crystal	space group	method	shear elastic modulus [GPa]	E [GPa]	Poisson ratio (ν)	ρ [g/cc]	bulk modulus −V(∂P/∂V) [GPa]	universal elastic anisotropy index
Zr₂Hf₂C₃	C2/m	r2SCAN meta-GGA	135	325	0.21	9.35	184	0.04